Mg1 Rh1 Sc2 (P4/mmm) / GGA-PBEsol / bulk modulus: 68 GPa
Cd1 Cl6 Cs1 In1 (P312), lattice parameters set to CsGaCdCl6 values / PET-OMAD-S (machine-learned potential) / bulk modulus: 22 GPa
Fe1 La1 O6 Sn1 Sr1 (Pc) / HSE (remark: not the ground state) / bulk modulus: 169 GPa
Al2 Cd1 O4 (Imma) / PET-OMat-S (machine-learned potential) / bulk modulus: 174 GPa
C2 Cd1 Si1 Zr4 (P-6m2) / PET-MAD-S 1.6 (machine-learned potential) / bulk modulus: 121 GPa
At1 In1 (Fm-3m) / HSE / bulk modulus: 14 GPa
Hf2 Ni4 Ru3 (C2/m) / PET-OMat-S (machine-learned potential) / bulk modulus: 203 GPa
Cu5Hg2Al (I4/mmm) / r²SCAN / bulk modulus: 123 GPa
C3 Cr1 Ti1 W1 (P-6m2), ordered P-6m2 structure with 14% unlike-atom pairs / PET-OMat-S (machine-learned potential) / bulk modulus: 291 GPa
Al2 Ga1 Sb3 (P3m1) / r²SCAN / bulk modulus: 55 GPa
MoWPt4 (C2/m) / EAM (force field) / bulk modulus: 202 GPa
Ba1 Bi1 P1 Ru2 (I4mm) / GGA-PBEsol / bulk modulus: 71 GPa
La8 S1 Se1 Te4 W2 (C2/m) / r²SCAN / bulk modulus: 55 GPa
Fe2 N1 Ni1 Pt1 (P4/mmm), P = 10 GPa / r²SCAN / bulk modulus: 269 GPa
S1 Se3 Sn6 Te2 (P3m1) / PET-OMAD-S (machine-learned potential) / bulk modulus: 49 GPa
Mo8 Ni1 (I4/mmm) / PET-OMat-S (machine-learned potential) / bulk modulus: 233 GPa